* Fe2 Mn1 Pt3 in P2/m, #10: optB88-vdW (remark: not the ground state) N(E) within ~0.2 eV of EF 0.757 states/eV per atom, spin polarisation near the Fermi level -10.08 %, largest atomic spin magnetic moment 3.432 μB
* FeS in P4/nmm, +2% uniaxial strain along [100], other dimensions held: HISS N(E) within ~0.2 eV of EF 0.286 states/eV per atom, average electron speed at the Fermi level 4.791 10⁵ m/s
* Ag2 Hf1 in P6/mmm, #191: DFT (PBEsol) N(E) within ~0.2 eV of EF 0.595 states/eV per atom, average electron speed at the Fermi level 5.368 10⁵ m/s, Voigt–Reuss–Hill shear modulus 48.84 GPa, Hill-averaged Young's modulus 130.3 GPa, elastic tensor component C11 224.6 GPa, elastic tensor component C12 113.1 GPa
* Mn1 Pt4 Ti2 V1 in Cmmm, #65: hybrid DFT (HSE06) N(E) within ~0.2 eV of EF 0.362 states/eV per atom, spin polarisation near the Fermi level -3.61 %, largest atomic spin magnetic moment 4.315 μB